Simulation summary

CS₁₄ in R-3m, #166 by r²SCAN+D3(BJ) (remark: without LO-TO splitting) -> top zone-centre optical mode 1552 cm-1